- Ti2Nb2C3 in C2/m, no. 12: r²SCAN volumetric mass density 6.25 g/cc, ΔE vs. competing phases 11 meV/atom, crystal binding energy relative to isolated atoms 7.25 eV/atom, electronic density of states at the Fermi level N(E_F) 0.32 per eV per atom
- Ti4CrGe3 in P-31m: r²SCAN volumetric mass density 6.24 g/cc, ΔE vs. competing phases 23 meV/atom, crystal binding energy relative to isolated atoms 4.86 eV/atom, electronic density of states at the Fermi level N(E_F) 0.49 per eV per atom
- Li4Ni(AsO4)2 in P21/c, no. 14: r²SCAN+U volumetric mass density 3.47 g/cc, ΔE vs. competing phases 44 meV/atom
- AlSb: r²SCAN volumetric mass density 4.20 g/cc, ΔE vs. competing phases -279 meV/atom; vs experiment: density = 4.26 g/cm³ (cubic, 298 K)
- Ti2Cu in I4/mmm, no. 139: r²SCAN volumetric mass density 5.80 g/cc, crystal binding energy relative to isolated atoms 4.54 eV/atom, electronic density of states at the Fermi level N(E_F) 0.445 per eV per atom
- Cd2SnGeAs4 in I-4, no. 82: r²SCAN+rVV10 volumetric mass density 5.62 g/cc, ΔE vs. competing phases 3 meV/atom, crystal binding energy relative to isolated atoms 2.96 eV/atom
- RbSn2Sb2 in C2/m, no. 12: r²SCAN+rVV10 volumetric mass density 5.45 g/cc, ΔE vs. competing phases 29 meV/atom, crystal binding energy relative to isolated atoms 2.93 eV/atom, electronic density of states at the Fermi level N(E_F) 0.23 per eV per atom
- 2H-NbSe2 in P63/mmc: r²SCAN volumetric mass density 5.91 g/cc, ΔE vs. competing phases -57 meV/atom, crystal binding energy relative to isolated atoms 4.84 eV/atom, electronic density of states at the Fermi level N(E_F) 0.29 per eV per atom; vs experiment: density = 6.3 g/cm³
- Fe15GaGe4 in P4/mmm, no. 123: r²SCAN volumetric mass density 8.13 g/cc, ΔE vs. competing phases 0 meV/atom, crystal binding energy relative to isolated atoms 4.50 eV/atom, electronic density of states at the Fermi level N(E_F) 0.38 per eV per atom
- Sr3Sn2O7 in Cmcm: r²SCAN volumetric mass density 5.96 g/cc, ΔE vs. competing phases 1 meV/atom, crystal binding energy relative to isolated atoms 5.20 eV/atom
- La2Al2Pb3 in C2/m, no. 12: r²SCAN volumetric mass density 7.78 g/cc, ΔE vs. competing phases 132 meV/atom, crystal binding energy relative to isolated atoms 3.80 eV/atom, electronic density of states at the Fermi level N(E_F) 0.48 per eV per atom
- SrRh12B6 in R-3m: r²SCAN volumetric mass density 9.57 g/cc, ΔE vs. competing phases 14 meV/atom, crystal binding energy relative to isolated atoms 5.85 eV/atom, electronic density of states at the Fermi level N(E_F) 0.77 per eV per atom
- CoSb2O6 in P-31m, no. 162: r²SCAN volumetric mass density 6.36 g/cc, ΔE vs. competing phases 92 meV/atom, crystal binding energy relative to isolated atoms 4.41 eV/atom
- TiVS3 in R-3, no. 148: r²SCAN volumetric mass density 3.63 g/cc, ΔE vs. competing phases -7 meV/atom, crystal binding energy relative to isolated atoms 5.12 eV/atom
- Li4MgAu in P6/mmm, no. 191: r²SCAN volumetric mass density 4.10 g/cc, ΔE vs. competing phases 20 meV/atom, crystal binding energy relative to isolated atoms 2.18 eV/atom, electronic density of states at the Fermi level N(E_F) 0.39 per eV per atom
- Ni2AlGe3 in C2221, no. 20: PBEsol volumetric mass density 7.05 g/cc, ΔE vs. competing phases -10 meV/atom, electronic density of states at the Fermi level N(E_F) 0.23 per eV per atom
- Rb2GeS3 in C2/m, no. 12: r²SCAN+rVV10 volumetric mass density 3.14 g/cc, ΔE vs. competing phases -28 meV/atom, crystal binding energy relative to isolated atoms 3.62 eV/atom
- kesterite Ag2ZnGeS4: r²SCAN volumetric mass density 4.66 g/cc, ΔE vs. competing phases -14 meV/atom, crystal binding energy relative to isolated atoms 3.35 eV/atom; vs experiment: Ag2ZnGeS4 (tetragonal): density = 4.6799 g/cm³ (calculated from X-ray lattice parameters)
- VW in Cmmm, no. 65: r²SCAN volumetric mass density 13.36 g/cc, ΔE vs. competing phases 14 meV/atom, crystal binding energy relative to isolated atoms 6.39 eV/atom, electronic density of states at the Fermi level N(E_F) 0.94 per eV per atom
- TaBSe in Cmcm: r²SCAN volumetric mass density 9.79 g/cc, ΔE vs. competing phases 338 meV/atom, crystal binding energy relative to isolated atoms 6.09 eV/atom, electronic density of states at the Fermi level N(E_F) 0.33 per eV per atom
- Ca5Al2Bi6 in Pbam: r²SCAN+rVV10 volumetric mass density 6.32 g/cc, ΔE vs. competing phases -6 meV/atom, crystal binding energy relative to isolated atoms 3.36 eV/atom, electronic density of states at the Fermi level N(E_F) 0.18 per eV per atom
- PrScO3 in Pnma, no. 62: HSE06 volumetric mass density 5.94 g/cc, ΔE vs. competing phases -41 meV/atom; vs experiment: density = 5.965 g/cm³ (perovskite, from unit-cell volume)
- SnGe2As3 in C2/m: r²SCAN+rVV10 volumetric mass density 5.38 g/cc, ΔE vs. competing phases 30 meV/atom, crystal binding energy relative to isolated atoms 3.50 eV/atom
- Sn3Te4 in R-3m: r²SCAN+rVV10 volumetric mass density 6.47 g/cc, ΔE vs. competing phases -1 meV/atom, crystal binding energy relative to isolated atoms 3.17 eV/atom, electronic density of states at the Fermi level N(E_F) 0.48 per eV per atom
- AgZnGaSe3 in Cm, no. 8: r²SCAN+rVV10 volumetric mass density 5.58 g/cc, ΔE vs. competing phases 21 meV/atom, crystal binding energy relative to isolated atoms 3.26 eV/atom
- MgIn2Te4 in I-4, no. 82: r²SCAN+rVV10 volumetric mass density 5.15 g/cc, ΔE vs. competing phases -11 meV/atom, crystal binding energy relative to isolated atoms 3.05 eV/atom; vs experiment: MgIn2Te4 (β-Cu2HgI4 type, I-42m): density = 5.39 g/cm³
- TlAc3O6 in Cmc21, no. 36: r²SCAN+rVV10 volumetric mass density 8.97 g/cc, ΔE vs. competing phases -10 meV/atom, crystal binding energy relative to isolated atoms 6.05 eV/atom
- Mg2SbN3 in C2/m: r²SCAN volumetric mass density 5.49 g/cc, ΔE vs. competing phases -17 meV/atom, crystal binding energy relative to isolated atoms 3.92 eV/atom
- Er2Sn2O7 pyrochlore: r²SCAN volumetric mass density 8.24 g/cc, ΔE vs. competing phases -45 meV/atom
- Al5Sb3Te3 in Pmm2, no. 25: r²SCAN volumetric mass density 4.29 g/cc, ΔE vs. competing phases 11 meV/atom, crystal binding energy relative to isolated atoms 3.34 eV/atom
- tau-boride Hf2Co21B6: r²SCAN volumetric mass density 9.45 g/cc, ΔE vs. competing phases 44 meV/atom, crystal binding energy relative to isolated atoms 5.36 eV/atom, electronic density of states at the Fermi level N(E_F) 0.95 per eV per atom
- Cd2BeTe3 in Cc, no. 9: r²SCAN+rVV10 volumetric mass density 5.71 g/cc, ΔE vs. competing phases 20 meV/atom, crystal binding energy relative to isolated atoms 2.82 eV/atom